First-principles data

When the dissociation of adsorbed CH3CH2I into adsorbed CH3CHI and H on CO-precovered Rh(111) (9.9 CO per nm²) (1.01 nm² cell) is calculated with RPBE//rev-vdW-DF2 (remark: the reactant is unbound in this method, so this means little), the activation energy from the adsorbed reactant is 1.79 eV.
We ran optB88-vdW//rev-vdW-DF2 on *CH3OH → *CH2OH + *H on Ir(111) predosed with chlorine to 7.8 atoms nm⁻² (1.03 nm² cell) (remark: the same calculation in rev-vdW-DF2 missed its lab check on clean surfaces' barriers; the layer rearranges into a higher form than its reference, and a lower one may exist; the barrier may be too high, as the path starts above the reactants' lowest state; the search may have missed a lower arrangement of the layer) and found that its activation energy from the adsorbed reactant is 1.15 eV and its reverse reaction barrier with respect to separately adsorbed products is 0.60 eV.